According to ωB97X-D3(BJ), gaseous HfI2⁻ (doublet, anion of: hafnium diiodide) has a Hirshfeld charge on Hf of -0.27 e, a Hirshfeld charge q(I) per atom of -0.37 e, a Hirshfeld spin population on the Hf atom of 0.98 and a Hirshfeld spin density on each iodine atom of 0.01.
At the ωB97X-D3(BJ) level, gaseous HfF3Cl⁺ (doublet, cation of: chlorotrifluorohafnium) shows a Hirshfeld charge on Hf of 1.19 e, a Hirshfeld charge q(F) per atom of -0.20 e, a Hirshfeld charge on Cl of 0.42 e, a Hirshfeld spin population on the Hf atom of 0.03, a Hirshfeld spin density on each fluorine atom of 0.01 and a Hirshfeld spin population on the Cl atom of 0.96.
At the ωB97X-D3(BJ) level, gaseous HfClBr2⁺ (singlet, cation of: dibromochlorohafnium) shows a Hirshfeld charge on Hf of 0.98 e, a Hirshfeld charge on Cl of -0.03 e and a Hirshfeld charge q(Br) per atom of 0.03 e.
According to ωB97X-D3(BJ), gaseous HfCl4(PH3) (name: tetrachloro(phosphine)hafnium) has a Hirshfeld charge on Hf of 0.55 e, a lowest Hirshfeld (stockholder) charge at any one chlorine centre of -0.20 e, a max. Hirshfeld charge on one Cl atom of -0.19 e and a net Hirshfeld charge of the phosphine fragment of 0.23 e.